AMSET without the carriers' screening of phonons (r²SCAN's bands fitted to HSE06's, with spin-orbit coupling) gives MgN2Zr [I41/amd, #141] a ratio of POP to total scattering rate for holes in the pristine crystal at T = 900 K of 98 %, a p-type power factor anisotropy at 900 K (AMSET, best-axis peak over worst-axis value at the same doping) of 1.8, a doping-optimised p-type AMSET power factor along the most favourable axis at 900 K of 19.0 μW/(cm K²), an electrical conductivity σ computed with AMSET for 10¹⁹ cm⁻³ hole doping at 900 K of 14 S/cm and a μh (p = 10¹⁹ cm⁻³, 900 K, AMSET) of 9 cm2/V·s.